DFT results

Q: What does r2SCAN give for BaSrLa2Au8 (space group Immm)?
A: The mean Sr–neighbor distance (14 nearest neighbors) is 3.547 Å.

Q: What does PBEsol give for monoclinic Zn4Au4Y2CaSr (space group C2/m)?
A: The mean Sr–neighbor distance (14 nearest neighbors) is 3.389 Å and the mean Ca–neighbor distance (14 nearest neighbors) is 3.365 Å.